When the reaction C2H5* + O* → C2H4* + OH* on Ru(0001) is calculated with rev-vdW-DF2 (remark: not checked against measurements), the surface reaction energy ΔE, each adsorbate in its own cell is 0.27 eV.

When an F atom (bonded to C, and to Ti of the surface) of intact adsorbed CHF3 on clean (001) face of TiSi$_2$ in the C54 structure (θ = 0.64 nm⁻²) is calculated with r2SCAN on r2SCAN+rVV10 geometries (remark: the thin slab distorts; the surface is metastable, as it has a lower form), the Bader effective charge of fluorine in the ground state is -0.70 e, the Bader charge on F in the core-hole state, including the charge of the hole is -0.01 e and the adsorbate's uptake of Bader electrons in response to core ionisation (overstates the charge transfer) is 0.36.

When gaseous LuH3 (name: lutetium trihydride) is calculated with ωB97M-V//ωB97X-D3(BJ) (remark: not checked against measurements), the first vertical ionization energy is 9.74 eV, the adiabatic IP (cation undergoes rearrangement) is 7.73 eV, the electron affinity at the fixed neutral geometry is 0.31 eV, the electron affinity (adiabatic) is 0.69 eV and the vertical photodetachment energy of the anion is 0.87 eV.

We ran r2SCAN+rVV10 on the band of the C-C stretch of CH bonded to two C (mixed with the bend of CH bonded to two C; the highest in wavenumber of 3 such; 2 modes per cell) at the reacting site after the step aniline → NHPh* + H* (aniline dissociates at a bond to H) on clean Cu(111) surface (computational cell 0.9 nm² in area) (remark: the product may have lower forms) and found that its average bond length for the stretching mode is 1.395 Å, its Cartesian spring constant between the bonded atoms along the internuclear axis is 31.4 eV/Å² and its weight of the assigned motion in the band is 51 %.